According to DFT-PBE, a (0 0 1)-oriented surface of zirconium(IV) sulfide (space group P2₁/c, #14) (d_slab = 6.2 Å) (remark: doubtful: it includes the strain energy of another functional's geometry) has a surface energy of 0.6 J/m^2. At the MACE-MPA-0 (machine-learned potential) level, a (1 0 0)-oriented surface of dinickel silicide (space group Pnma, #62) (d_slab = 7.5 Å) shows a surface energy of 1.9 J/m^2. At the EAM (force field) level, the (100) surface of MoCoNiCu (space group I-4m2) (5.4 Å film) shows a surface energy of 1.8 J/m^2. At the DFT-PBE level, a (0 1 0)-oriented surface of TaWGe₂Si₂ (space group Amm2, #38) (d_slab = 9.3 Å) (remark: doubtful: it includes the strain energy of another functional's geometry) shows a surface energy of 1.9 J/m^2.